BaCaBe4N4 (space group P4/nbm) by r2SCAN meta-GGA => computed E_g (direct) 2.00 eV
RaCs2O2 (space group R-3m, No. 166) by HSE06 hybrid DFT => computed E_g (direct) 2.77 eV
HfGeP2O8 (space group C2, No. 5) by HSE06 hybrid DFT => computed E_g (direct) 5.09 eV, computed electronic band gap E_g with SOC included 5.03 eV, crystallographic density D_x 3.38 g/cm^3, formation energy ΔE_cp relative to the most competing phases 39 meV atom⁻¹
ReSm6O12 (space group R-3, No. 148) by HSE06 hybrid DFT (remark: 4f levels left out) => computed E_g (direct) 1.65 eV
Cd5CaAs2Cl6 (space group P-3m1, No. 164) by HSE06 hybrid DFT => computed E_g (direct) 3.04 eV, computed electronic band gap E_g with SOC included 2.88 eV
La4As2Se3 (space group Immm, No. 71) by HSE06 hybrid DFT => computed E_g (direct) 1.17 eV, computed electronic band gap E_g with SOC included 1.01 eV
KTlInAlTe4 (space group P4/nbm) by HSE06 hybrid DFT => computed E_g (direct) 1.63 eV, computed electronic band gap E_g with SOC included 1.32 eV
Mg5Si3As6Te2 (space group I-43m) by HSE06 hybrid DFT => computed E_g (direct) 1.79 eV, computed electronic band gap E_g with SOC included 1.64 eV, crystallographic density D_x 3.70 g/cm^3, formation energy ΔE_cp relative to the most competing phases 69 meV atom⁻¹